DFT results

Crystal; Symmetry; System; Method; Bulk modulus [GPa]
ZnRh7; Fm-3m; -; PBEsol; 270
ZrAg3; No. 221; fixed VAg3 cell; PBEsol; 189
Ta8N; No. 136; -; r2SCAN; 226
Ti2Ir2Co2ZnGa; No. 115; -; r2SCAN; 201